DFT results

1. YMnIr(001) surface (Imma, #74): DFT-r2SCAN work function 3.4 eV
2. Ti2ON2 (P1, #1): DFT-r2SCAN shear modulus 115 GPa, Young's modulus 295 GPa
3. WSeS (P-3m1, #164): r2SCAN+D4 formation energy -0.8 eV per atom
4. AgPtPS2(150) surface (Cmc21, #36): DFT-r2SCAN surface energy 0.8 J/m²
5. double perovskite Ca2LuNbO6: DFT-r2SCAN net magnetic moment 0.0 μB per atom
6. YScO2 (R-3m, #166): DFT-r2SCAN elongation of the equilibrium shape 1.29, flatness of the equilibrium shape 1, share of the equilibrium shape on its main form of face 75 %, mean surface energy of the equilibrium shape 0.986 J/m², formation energy of a 5 nm particle -3.018 eV per atom, sphericity of the equilibrium shape 0.87
7. MgTaIr2(112) surface (I4/mmm, #139): DFT-r2SCAN work function 4.4 eV
8. Be15CdSi16As16P16 (P1, #1): r2SCANh calculated band gap 1.8 eV
9. Sr2Cu9Al (Cmmm), (110) surface: DFT-r2SCAN (remark: on the SrCu side of (110), next to Cu and Sr) energy of H2O's fragments side by side in r2SCAN -2.36 eV
10. LiYSiO4 (P21/c): r2SCAN+U ΔSCF, scaled to measurement estimated energy of Ce³⁺'s lowest 4f-5d absorption 3.79 eV
11. ZnIn2SiAs4 (I-42m): r2SCAN+rVV10 density 5.27 g/cm³, energy above competing phases 27 meV/atom, cohesive energy 3.29 eV/atom
12. Nb36CrSi23 (Pmm2, #25): DFT-PBEsol net magnetic moment 0.0 μB per atom